First-principles data

compound, case, functional, shortest bond from adsorbate Zn to surface N [Å], largest change in Zn-C bond length on adsorption [Å]
ZnMe2 adsorbed on β-Si3N4(0001) with 6.0 NH2 and 6.0 NH per nm², "coverage 0.67 per nm², intact", r2SCAN+rVV10, 2.20, 0.051